{"compound": "CaIrAu", "space_group": "Imma", "method": "r²SCAN", "elastic Debye temperature [K]": 250.6}
{"compound": "Ga4InNAs4", "space_group": "Cm, #8", "method": "PET-OMAD-S (machine-learned potential)", "elastic Debye temperature [K]": 317.4}
{"compound": "Pt2LaGe", "space_group": "Pnma, #62", "method": "PBEsol", "elastic Debye temperature [K]": 209.5}
{"compound": "SrPd2As2P2", "space_group": "Immm", "method": "HSE06", "elastic Debye temperature [K]": 273.5}
{"compound": "W4MoAl2", "space_group": "R-3m, #166", "method": "PET-OMat-S (machine-learned potential)", "elastic Debye temperature [K]": 323.2}
{"compound": "Ga2Sr4SiGeN2", "space_group": "Pm, #6", "method": "r²SCAN", "elastic Debye temperature [K]": 334.1}
{"compound": "SnZr2La", "space_group": "Cmcm, #63", "method": "PBEsol", "elastic Debye temperature [K]": 203.7}
{"compound": "Zn3Cd3Te2S2Se2", "space_group": "Cm, #8", "method": "PBEsol", "elastic Debye temperature [K]": 219.0}
{"compound": "BiLaK2Se4", "space_group": "P2/m, #10", "method": "SevenNet-0 (machine-learned potential)", "elastic Debye temperature [K]": 180.9}
{"compound": "Fe2Zr3Si4", "space_group": "C2/m", "method": "PBEsol", "elastic Debye temperature [K]": 551.2}
{"compound": "Zr2InAl", "space_group": "P4/mmm", "method": "PBEsol", "elastic Debye temperature [K]": 348.3}
{"compound": "CaBaAsP", "space_group": "P3m1, #156", "method": "PBEsol", "elastic Debye temperature [K]": 272.0}
{"compound": "Cd4Se3S", "space_group": "Amm2", "method": "Stillinger-Weber (force field)", "elastic Debye temperature [K]": 238.6}
{"compound": "Cd2Na2AsP", "space_group": "P-4m2, #115", "method": "PET-MAD-S 1.6 (machine-learned potential)", "elastic Debye temperature [K]": 289.7}
{"compound": "Co3PdSiGe3", "space_group": "Cm, #8", "method": "PBEsol", "elastic Debye temperature [K]": 363.4}
{"compound": "Sc8AsP3Se4", "space_group": "R-3m, #166", "method": "SevenNet-0 (machine-learned potential)", "elastic Debye temperature [K]": 354.8}
{"compound": "RhFeS4", "space_group": "P2_1/c, #14", "method": "PBEsol", "elastic Debye temperature [K]": 598.6}
{"compound": "Al2ZnBa", "space_group": "R-3m, #166", "method": "PBEsol", "elastic Debye temperature [K]": 285.4}
{"compound": "AgRbCsP", "space_group": "Ama2, #40", "method": "r²SCAN", "elastic Debye temperature [K]": 138.7}
{"compound": "Ti4W", "space_group": "P21/m", "method": "PBEsol", "elastic Debye temperature [K]": 266.5}
{"compound": "InZnAgTi", "space_group": "P4mm, #99", "method": "PBEsol", "elastic Debye temperature [K]": 299.5}
{"compound": "CuCaSrSb", "space_group": "I-4m2, #119", "method": "r²SCAN", "elastic Debye temperature [K]": 234.1}
{"compound": "In2Ag2STe2Se", "space_group": "C2, #5", "method": "vdW-DF2", "elastic Debye temperature [K]": 149.5}
{"compound": "SnCu2S2Se", "space_group": "Cmc2_1, #36", "method": "PET-OMAD-S (machine-learned potential)", "elastic Debye temperature [K]": 257.7}